First-principles data

We ran r2SCAN on O vacancy near the amorphous Al2O3/amorphous InGaZn4O7 interface (0.4 Å from interface 2 in a-Al2O3, coordinated by 2 Al and 1 In) (remark: one site in one model; one charge is only metastable; the same calculation in HSE06 missed its lab check) and found that its (+1/0) charge transition level above the VBM of amorphous InGaZn4O7 is 1.38 eV.
When O vacancy with added H near the amorphous HfO2/amorphous InGaZn4O7 interface (in the amorphous InGaZn4O7, 0.6 Å away from interface 1) is calculated with HSE06 (remark: one site in one model; a metastable level; the glass itself may hold the carrier; the passivant doesn't stay bonded at the defect; includes a wider rearrangement of the stack; its depth differs with its charge; this method missed its lab check), the (+2/+1) charge transition level above the VBM of amorphous InGaZn4O7 is 1.54 eV.